Simulation summary

Within hybrid DFT (HSE06), Sr2LaRhO6 (space group P21/c) is found to have an ion-clamped dielectric constant of 5.76, an optical refractive index of 2.40, a birefringence of 0.057, a below-bandgap Fresnel reflectance of 0.169 and an electronic dipole polarizability of 21.4 Å³ per formula unit.
Within HSE06 + spin-orbit coupling, mobile holes (h⁺) in Mg6ZrO8 (space group Fm-3m) is found to have a Seebeck coefficient S at T = 600 K and doping concentration 1e+18 cm⁻³ of 853 μV/K, a Seebeck coefficient S at T = 600 K and doping concentration 1e+19 cm⁻³ of 655 μV/K, a Seebeck coefficient S at T = 600 K and doping concentration 1e+20 cm⁻³ of 456 μV/K and a Seebeck coefficient S at T = 600 K and doping concentration 1e+21 cm⁻³ of 258 μV/K.
Within r2SCAN + spin-orbit coupling, electrons in the conduction band of CuMgInTe3 (space group Cm) (remark: The undoped crystal's own electrons and holes change the coefficient by 10 μV/K or more up to 10¹⁸ per cm³ at 900 K, and the second set's often at heavier doping and lower temperature too. Those values hang on the gap, and on giving electrons and holes the same relaxation time. r2SCAN usually makes a gap too narrow. HSE06 gives these bands a gap of 1.24 eV) is found to have a Seebeck coefficient S at T = 900 K and doping concentration 1e+18 cm⁻³ of -474 μV/K, a Seebeck coefficient S at T = 900 K and doping concentration 1e+19 cm⁻³ of -342 μV/K, a Seebeck coefficient S at T = 900 K and doping concentration 1e+20 cm⁻³ of -185 μV/K and a Seebeck coefficient S at T = 900 K and doping concentration 1e+21 cm⁻³ of -76 μV/K.
CrTi2S6 (space group C2/m) was studied in r2SCAN+rVV10, where its average Cr vibrational frequency ωav equals 205 cm⁻¹, its average Ti vibrational frequency ωav equals 205 cm⁻¹ and its average S vibrational frequency ωav equals 253 cm⁻¹.